Simulation summary

| Formula | Space group | Case | Method | Remark | Result |
|---|---|---|---|---|---|
| ScYAl2O6 | P-3m1 | -2% isotropic strain within the (0001) plane | PET-OMat-S (machine-learned potential) | - | energy relative to the unstrained structure 7.596 meV atom⁻¹; mean in-plane stress σ_∥ (positive = tensile) -5.549 GPa |
| Ga2NP | P3m1 | -1.5% biaxial strain in the (0001) plane | PET-OMat-S (machine-learned potential) | - | energy relative to the unstrained structure 4.859 meV atom⁻¹; mean in-plane stress σ_∥ (positive = tensile) -3.246 GPa |
| MoRu11 | R32 | -0.5% strain applied along the [1-100] axis | GFN1-xTB (tight binding) | - | energy relative to the unstrained structure 0.316 meV atom⁻¹; uniaxial tensile stress (negative in compression) -1.633 GPa |
| HfTi2V2N5 | R3m | -0.8% isotropic strain within the (0001) plane | GFN1-xTB (tight binding) | doubtful: it relaxed to a cell whose proportions differ from the given one's by over 8% | energy relative to the unstrained structure 1.582 meV atom⁻¹; mean in-plane stress σ_∥ (positive = tensile) -4.051 GPa |
| Cs2LiBiBr6 | Fm-3m | +1% uniaxial strain along [111], other dimensions held | PBE+D3 | - | energy relative to the unstrained structure 0.475 meV atom⁻¹; uniaxial tensile stress (negative in compression) 0.374 GPa |
| SnCSi2O8 | C2 | -1.5% isotropic strain within the (010) plane | CHGNet 0.3.0 (machine-learned potential) | - | energy relative to the unstrained structure 1.144 meV atom⁻¹; mean in-plane stress σ_∥ (positive = tensile) -0.952 GPa |
| L10 NiPd | P4/mmm | +2.4% [100]/[001] shear strain | PET-OMat-S (machine-learned potential) | - | energy relative to the unstrained structure 2.444 meV atom⁻¹; tangential stress 2.470 GPa |
| Fe3CoPd4Ni4 | Pmm2 | +1.6% biaxial strain in (001), no Poisson relaxation | MACE-MPA-0 (machine-learned potential) | - | energy relative to the unstrained structure 7.750 meV atom⁻¹; mean in-plane stress σ_∥ (positive = tensile) 5.788 GPa |
| InGaPSb | Pmm2 | -1% biaxial strain in the (001) plane | LDA | - | energy relative to the unstrained structure 1.552 meV atom⁻¹; mean in-plane stress σ_∥ (positive = tensile) -0.959 GPa |
| D022 MoAl3 | - | -0.8% strain applied along the [110] axis | SevenNet-l3i5 (machine-learned potential) | - | energy relative to the unstrained structure 0.352 meV atom⁻¹; uniaxial tensile stress (negative in compression) -0.942 GPa |
| Si5C3Ge2 | I-4m2 | +1.6% biaxial strain in the (001) plane | PBE+D3(BJ) | doubtful | energy relative to the unstrained structure 3.541 meV atom⁻¹ |
| carobbiite (potassium fluoride) | - | +2.4% isotropic strain within the (001) plane | PBEsol+D3(BJ) | - | energy relative to the unstrained structure 5.860 meV atom⁻¹; mean in-plane stress σ_∥ (positive = tensile) 2.089 GPa |
| cubic SrTiO3 | Pm-3m | +2.25% shear strain between [110] and [001] | rigid-ion Morse (force field) | - | energy relative to the unstrained structure 2.401 meV atom⁻¹; tangential stress 2.833 GPa |
| InGa2As3 | P3m1 | +1.6% biaxial strain in (10-10), no Poisson relaxation | vdW-DF-C09 | - | energy relative to the unstrained structure 5.796 meV atom⁻¹; mean in-plane stress σ_∥ (positive = tensile) 2.183 GPa |
| InGaAlSb3 | Imm2 | +2% biaxial strain in the (100) plane, other dimensions held | PET-OMat-S (machine-learned potential) | - | energy relative to the unstrained structure 7.775 meV atom⁻¹; mean in-plane stress σ_∥ (positive = tensile) 1.852 GPa |
| bismuth oxyselenide (Bi2O2Se) | I4/mmm | +1.6% biaxial strain in (001), no Poisson relaxation | MACE-MPA-0 (machine-learned potential) | - | energy relative to the unstrained structure 6.779 meV atom⁻¹; mean in-plane stress σ_∥ (positive = tensile) 3.456 GPa |
| PtCu4Al2 | R3m | +0.8% strain applied along the [0001] axis | EAM (force field) | - | energy relative to the unstrained structure 0.360 meV atom⁻¹; uniaxial tensile stress (negative in compression) 1.058 GPa |
| ilmenite-type ZnTiO3 | R-3 | +0.8% uniaxial strain along [11-20] | PET-MAD-S 1.6 (machine-learned potential) | - | energy relative to the unstrained structure 0.439 meV atom⁻¹; uniaxial tensile stress (negative in compression) 1.694 GPa |
| GaAl2N2P | P21 | +1% uniaxial strain along [100] | PBE | - | energy relative to the unstrained structure 0.884 meV atom⁻¹; uniaxial tensile stress (negative in compression) 2.156 GPa |
| LiCuZr4Sb6 | I-42m | -3% [110] uniaxial strain, lateral dimensions fixed | vdW-DF-cx | doubtful | energy relative to the unstrained structure 8.040 meV atom⁻¹ |
| molybdenum diphosphide (MoP2) | Cmc21 | +3% [100]/[010] shear strain | PET-MAD-S 1.6 (machine-learned potential) | - | energy relative to the unstrained structure 4.347 meV atom⁻¹; tangential stress 3.129 GPa |
| CuAu-I AlGaAs2 | - | +3% biaxial strain in (110), no Poisson relaxation | PBE+D3 | - | energy relative to the unstrained structure 18.52 meV atom⁻¹; mean in-plane stress σ_∥ (positive = tensile) 4.031 GPa |
| NiVAs2 | Pmn21 | -0.8% strain applied along the [100] axis | CHGNet 0.3.0 (machine-learned potential) | - | energy relative to the unstrained structure 0.102 meV atom⁻¹; uniaxial tensile stress (negative in compression) -0.165 GPa |
| lithium oxide (Li2O) | Fm-3m | +2% isotropic strain within the (111) plane | r2SCAN | - | energy relative to the unstrained structure 1.794 meV atom⁻¹; mean in-plane stress σ_∥ (positive = tensile) 3.193 GPa |
| Cs6NiCdO2 | P-6m2 | -1.5% isotropic strain within the (10-10) plane | MACE-MPA-0 (machine-learned potential) | - | energy relative to the unstrained structure 0.691 meV atom⁻¹; mean in-plane stress σ_∥ (positive = tensile) -0.151 GPa |
| Ti2Ni2Cu2Al9 | P3m1 | +2.25% [0001]/[11-20] shear strain | EAM (force field) | - | energy relative to the unstrained structure 0.244 meV atom⁻¹; tangential stress 0.211 GPa |
| lead(IV) sulfide (PbS2) | I4/mcm | +1% biaxial strain in (100), no Poisson relaxation | PBEsol | - | energy relative to the unstrained structure 1.571 meV atom⁻¹; mean in-plane stress σ_∥ (positive = tensile) 1.192 GPa |
| Bi2TeSe | P3m1 | +2% biaxial strain in the (0001) plane, other dimensions held | GFN1-xTB (tight binding) | - | energy relative to the unstrained structure 8.978 meV atom⁻¹; mean in-plane stress σ_∥ (positive = tensile) 2.304 GPa |
| TiCoSi | P-62m | -3% strain applied along the [1-100] axis | MACE-MPA-0 (machine-learned potential) | - | energy relative to the unstrained structure 6.191 meV atom⁻¹; uniaxial tensile stress (negative in compression) -5.224 GPa |
| SnGe2 | P-6m2 | -1% isotropic strain within the (0001) plane | PET-MAD-S 1.6+D3(BJ) (machine-learned potential) | - | energy relative to the unstrained structure 2.067 meV atom⁻¹; mean in-plane stress σ_∥ (positive = tensile) -1.236 GPa |
| thiospinel CuIr2S4 | Fd-3m | -4.5% biaxial strain in (001), no Poisson relaxation | PET-OMAD-S (machine-learned potential) | - | energy relative to the unstrained structure 65.31 meV atom⁻¹; mean in-plane stress σ_∥ (positive = tensile) -15.80 GPa |
| zinc-blende InAs | F-43m | -0.8% biaxial strain in the (001) plane | PET-OMAD-S+D3(BJ) (machine-learned potential) | - | energy relative to the unstrained structure 0.811 meV atom⁻¹; mean in-plane stress σ_∥ (positive = tensile) -0.578 GPa |